DFT results

Crystal	Space group	System	Functional	Remark	Calculated band gap [eV]
monoclinic SnTiSe₂Te₂	C2/m, #12	-	MS0	-	0.00
orthorhombic Zr₂ScN₂	Immm, #71	-	HSE	-	0.00
trigonal Ba₃Se₂Te	P-3m1, #164	-	HSE	-	2.46
tetragonal NbLaS₄	I4₁/a, #88	-	GW (G0W0@PBEsol)	-	2.32
Cd2Ag3	Immm	-	TM	-	0.00
tetragonal WZn₂MgN₄	I-42m, #121	-	r²SCAN	-	2.67
Cd2Hg5Te7	R3m	on the lattice of Mg2Hg5Te7	rMS-RPBEl	-	0.00
monoclinic SnHf₂S₄Se₂	Cm, #8	-	HSE06+D3(BJ)	-	1.41
orthorhombic RhIr₂	Immm, #71	at the lattice parameters of Ir₂Ni	LAK	-	0.00
orthorhombic PbSrBr₃Cl	Pmm2, #25	-	HSE	-	3.63
tetragonal Pd₂LaSr	P4/mmm, #123	-	WC	-	0.00
monoclinic In₂CoAgAu₂	C2, #5	-	PBEsol+DMFT	not the ground state	0.00
monoclinic TaVGe₄	C2/m, #12	-	r2SCAN+SOC	-	0.00
tetragonal Zn₂Cu₃Ta	P4/mmm, #123	-	HSE	-	0.00
HfTaNb2N4	P4mm	-	HSE	-	0.00
trigonal Ga₂PdPt₃Y₂	P3m1, #156	-	TM	-	0.00
cubic SnC₂N₄	Pn-3m, #224	-	DFT-LDA	-	3.81
Be2Mg2Se3Te	R3m	-	mTASK	-	2.98
orthorhombic Y₂MgO₄	Imma, #74	-	DD-RSH-CAM	-	6.65
orthorhombic ordered W₀.₂₅Mo₀.₇₅Te₂	Imm2, #44	(010) biaxial strain, ε∥ = +3%, ε⊥ = 0	GW (G0W0@r2SCAN)	-	0.86
orthorhombic Ir₂VTaO₈	Immm, #71	-	HISS	-	0.00
rhombohedral ordered Ga₀.₈₇₅Al₀.₁₂₅Sb	R3m, #160	-	HSE	-	0.82
rhombohedral Sn₂Pb₃S₄Se	R3m, #160	(0001) biaxial strain, ε = -0.8%	HISS	-	0.32
tetragonal Sn₄SSe₂Te	P4/mmm, #123	-	BEEF-vdW	-	0.00